At the DFT-HSE06 level, a Mg–Cu defect pair (Mg(Hf)–Cu(i)) in monoclinic hafnia (energetically preferred configuration in each charge state) (remark: not checked against measurements) shows a (0/1+) charge transition level above the VBM of 1.13 eV, a pressure coefficient of ε(+1/0) − EV of 0 meV/GPa and a pressure derivative of the (+1/0) level depth below the conduction-band minimum of 0 meV/GPa.
According to DFT-HSE06, Zr substituting for W adjacent to V_Se in free-standing monolayer 2H-WSe2 (remark: such values missed their lab check) has a (0/1+) charge transition level above the VBM of -0.16 eV, a (0/1+) charge transition level below the CBM of 2.23 eV, a (+1/0) charge transition level relative to the vacuum level of -5.63 eV, a (1-/0) charge transition level above the VBM of 0.64 eV, a (1-/0) charge transition level below the CBM of 1.44 eV and a (0/-1) charge transition level relative to the vacuum level of -4.84 eV.
At the DFT-HSE06 level, interstitial W in wurtzite GaN [P63mc] (remark: a lower state may be missing; spin-orbit coupling matters here, and is left out; less sure for a partly filled d or f shell; the host's gap may be too narrow; this method missed its lab check) shows a (3+/4+) charge transition level above the VBM of 1.24 eV, a (3+/4+) charge transition level below the CBM of 1.97 eV, a (2+/3+) charge transition level above the VBM of 1.50 eV, a (2+/3+) charge transition level below the CBM of 1.71 eV, a (0/2+) charge transition level above the VBM of 2.76 eV and a (0/2+) charge transition level below the CBM of 0.45 eV.
According to HISS, a Ga-on-P substitution in indium phosphide (total magnetization (μB): 2 for q = 0, 1 for q = -1) (remark: the spin is unsure; this method missed its lab check) has a (1-/0) charge transition level above the VBM of 0.95 eV and a (1-/0) charge transition level below the CBM of 0.78 eV.
According to DFT-HSE06, a Re-on-Zn substitution in indium gallium zinc oxide [R3m] (remark: spin-orbit coupling matters here, and is left out; less sure for a partly filled d or f shell; the host's gap may be too narrow) has a (3+/4+) charge transition level above the VBM of 0.96 eV, a (3+/4+) charge transition level below the CBM of 2.08 eV, a (2+/3+) charge transition level above the VBM of 2.49 eV and a (2+/3+) charge transition level below the CBM of 0.54 eV.
At the G0W0 from r²SCAN + r²SCAN relaxation energies level, a Ni-on-Zr substitution in tetragonal zirconium dioxide (remark: less sure for a partly filled d or f shell; the host's gap may be too narrow; not converged with the cell's size; not checked against measurements) shows a (4-/3-) charge transition level above the VBM of 5.39 eV.
According to DD-r²SCAN, an Ir-on-Si substitution in β-silicon nitride (energetically preferred configuration in each charge state) (remark: the spin is unsure; not checked against measurements) has a (1-/0) charge transition level above the VBM of 3.25 eV, a pressure coefficient of ε(0/-1) − EV of 16 meV/GPa and a pressure derivative of the (0/-1) level depth below the conduction-band minimum of -2 meV/GPa.
At the r²SCAN+rVV10 with HSE06 band edges level, interstitial F in 2H-MoS2 [P63/mmc] (remark: a lower state may be missing) shows a (1-/1+) charge transition level above the VBM of 0.18 eV and a (1-/1+) charge transition level below the CBM of 1.30 eV.
According to HSE06 + a hydrogenic model with r²SCAN's band mass, a Br-on-O substitution in magnesium oxide (remark: the host's gap may be too narrow; this method missed its lab check) has a (0/1+) charge transition level above the VBM of 6.49 eV and a (0/1+) charge transition level below the CBM of 0.05 eV.
According to DD-RSH-CAM, a Mg-on-Al substitution in alpha-aluminium fluoride (remark: a lower state may be missing; the host's gap may be too wide; this method missed its lab check) has a (1-/0) charge transition level above the VBM of 4.60 eV and a (1-/0) charge transition level below the CBM of 10.92 eV.
At the r²SCAN+rVV10 + SOC level, Mo-substitutional Pd in freestanding ML 2H-MoSe2 (remark: its spin or shape changed in this method; such values missed their lab check) shows a (0/1+) charge transition level above the VBM of 0.13 eV, a (0/1+) charge transition level below the CBM of 1.34 eV, a (+1/0) charge transition level relative to the vacuum level of -5.35 eV, a (1-/0) charge transition level above the VBM of 1.07 eV, a (1-/0) charge transition level below the CBM of 0.39 eV and a (0/-1) charge transition level relative to the vacuum level of -4.41 eV.
According to r²SCAN with HSE06 band edges, a Pb-on-C substitution in 4H-silicon carbide (at the 2b Wyckoff position with 4 Si nearest neighbours, average distance 1.88 Å) (remark: spin-orbit coupling matters here, and is left out; the host's gap may be too narrow) has a (1+/2+) charge transition level above the VBM of 0.75 eV, a (1+/2+) charge transition level below the CBM of 2.39 eV, a (0/1+) charge transition level above the VBM of 1.27 eV and a (0/1+) charge transition level below the CBM of 1.87 eV.
According to DD-r²SCAN, Mn on La's site in hexagonal La2O3 [P-3m1] (in its lowest form at each charge) (remark: not checked against measurements) has a (0/2+) charge transition level above the VBM of 1.70 eV, a pressure coefficient of ε(+2/0) − EV of -28 meV/GPa and a pressure derivative of the (+2/0) level depth below the conduction-band minimum of 31 meV/GPa.
According to DD-RSH-CAM, interstitial Si in gallium arsenide (remark: a lower state may be missing; the guest may have taken a host atom's site; spin-orbit coupling matters here, and is left out; this method missed its lab check) has a (0/2+) charge transition level above the VBM of 1.04 eV and a (0/2+) charge transition level below the CBM of 0.53 eV.
According to DFT-HSE06, interstitial Al in sinoite (disilicon dinitride oxide) (remark: a lower state may be missing; the host's gap may be too narrow; this method missed its lab check) has a (2+/3+) charge transition level above the VBM of 2.06 eV, a (2+/3+) charge transition level below the CBM of 4.53 eV, a (1+/2+) charge transition level above the VBM of 2.46 eV, a (1+/2+) charge transition level below the CBM of 4.13 eV, a (3-/2-) charge transition level above the VBM of 5.78 eV and a (3-/2-) charge transition level below the CBM of 0.82 eV.
According to G0W0 from r²SCAN + r²SCAN+rVV10 relaxation energies, a B-on-Zn substitution in zinc telluride (remark: spin-orbit coupling matters here, and is left out; not converged with the cell's size; not checked against measurements) has a (1-/1+) charge transition level above the VBM of 1.90 eV.
At the DFT-HSE06 level, a B-on-Hf substitution in HZO [P2_1] (chemically ordered alloy) (remark: a charge may not be stable; the carriers may be the host's own; the host's gap may be too narrow; not checked against measurements) shows a (2+/3+) charge transition level above the VBM of 0.83 eV and a (2+/3+) charge transition level below the CBM of 4.91 eV.
At the DFT-HSE06 level, Si interstitial within a freestanding 2H-MoTe2 monolayer (remark: such values missed their lab check) shows a (0/1+) charge transition level above the VBM of -0.14 eV, a (0/1+) charge transition level below the CBM of 1.71 eV and a (+1/0) charge transition level relative to the vacuum level of -5.36 eV.
According to r²SCAN+rVV10 with HSE06 band edges, a C-on-Se substitution in monoclinic arsenic selenide [P2_1/c] (occupying 4e with 2 As neighbours at an average 2.41 Å) (remark: a lower state may be missing) has a (2-/0) charge transition level above the VBM of 1.56 eV and a (2-/0) charge transition level below the CBM of 0.43 eV.
At the rev-vdW-DF2 level, Nb_Hf defect in a free-standing 1T-HfSe2 monolayer (remark: such values missed their lab check) shows a (0/1+) charge transition level above the VBM of 0.17 eV, a (0/1+) charge transition level below the CBM of 0.40 eV, a (+1/0) charge transition level relative to the vacuum level of -5.52 eV, a (1-/0) charge transition level above the VBM of 0.50 eV, a (1-/0) charge transition level below the CBM of 0.07 eV and a (0/-1) charge transition level relative to the vacuum level of -5.19 eV.
According to rev-vdW-DF2, Nb on S's site in free-standing monolayer 2H-WS2 (remark: such values missed their lab check) has a (0/1+) charge transition level above the VBM of 0.68 eV, a (0/1+) charge transition level below the CBM of 1.18 eV, a (+1/0) charge transition level relative to the vacuum level of -5.25 eV, a (1-/0) charge transition level above the VBM of 1.95 eV, a (1-/0) charge transition level below the CBM of -0.08 eV and a (0/-1) charge transition level relative to the vacuum level of -3.98 eV.
At the DFT-HSE06 level, adsorbed Ni atom (Ni_ad) on free-standing monolayer 1T-SnSe2 (remark: such values missed their lab check) shows a (0/1+) charge transition level above the VBM of 0.91 eV, a (0/1+) charge transition level below the CBM of 0.61 eV and a (+1/0) charge transition level relative to the vacuum level of -5.67 eV.
According to dielectric-dependent range-separated hybrid r²SCAN, an adatom of Sc on free-standing monolayer h-BN (remark: the electrons may not be bound; such values missed their lab check) has a (1-/0) charge transition level above the VBM of 6.69 eV and a (0/-1) charge transition level relative to the vacuum level of -1.16 eV.
At the DFT-HSE06 level, interstitial C in alpha-aluminum oxide [R-3c] (remark: a lower state may be missing; the host's gap may be too narrow; this method missed its lab check) shows a (2-/1-) charge transition level above the VBM of 5.43 eV and a (2-/1-) charge transition level below the CBM of 2.68 eV.
According to DFT-HSE06, interstitial O in amorphous In-Zn oxide (In:Zn = 1:1) (at a site where it rests at charge 0 as a peroxide ion, with O bonded to Zn at 1.96 Å, In at 2.13 Å, and O bonded to Zn at 1.92 Å, In at 2.35 Å) (remark: a learned potential made the glass; not checked against measurements, and a related check on crystals missed; one site in one model) has a (2-/0) charge transition level above the VBM of 1.19 eV.
According to rev-vdW-DF2, isolated O adatom on an unsupported MoSi2N4 monolayer (remark: such values missed their lab check) has a (1-/0) charge transition level above the VBM of 0.51 eV, a (1-/0) charge transition level below the CBM of 1.25 eV and a (0/-1) charge transition level relative to the vacuum level of -5.07 eV.
According to DFT-HSE06, N on O's site in amorphous In-Ga-Zn oxide (In:Ga:Zn = 2:3:1) (at an O site originally bonded to Ga at 1.81 Å, Ga at 1.87 Å, In at 2.25 Å) (remark: a learned potential made the glass; not checked against measurements, and a related check on crystals missed; one site in one model) has a (1-/1+) charge transition level above the VBM of 1.42 eV.
At the DD-RSH-CAM level, a C-on-F substitution in trigonal yttrium oxyfluoride (remark: the host's gap may be too wide) shows a (3-/2-) charge transition level above the VBM of 6.28 eV and a (3-/2-) charge transition level below the CBM of 2.25 eV.
At the DD-RSH-CAM level, Au on In's site in zinc-blende InAs [F-43m] (remark: spin-orbit coupling matters here, and is left out; may be too deep; less sure for a partly filled d or f shell; this method missed its lab check) shows a (1-/0) charge transition level above the VBM of 0.33 eV and a (1-/0) charge transition level below the CBM of 0.21 eV.
At the r²SCAN with HSE06 band edges level, interstitial H in calcium fluoride [Fm-3m] (remark: the host's gap may be too narrow) shows a (1-/1+) charge transition level above the VBM of 5.87 eV and a (1-/1+) charge transition level below the CBM of 3.58 eV.
According to DD-r²SCAN, a Ge–vacancy defect pair (Ge(Al)–V(N)) in aluminum nitride (energetically preferred configuration in each charge state) (remark: its two charges lie on unlike sites or axes; not checked against measurements) has a (0/1+) charge transition level above the VBM of 4.07 eV, a pressure coefficient of ε(+1/0) − EV of 4 meV/GPa and a pressure derivative of the (+1/0) level depth below the conduction-band minimum of 40 meV/GPa.
At the DD-RSH-CAM level, an As-on-O substitution in hexagonal germania (remark: the host's gap may be too wide; this method missed its lab check) shows a (1-/0) charge transition level above the VBM of 6.37 eV and a (1-/0) charge transition level below the CBM of 2.29 eV.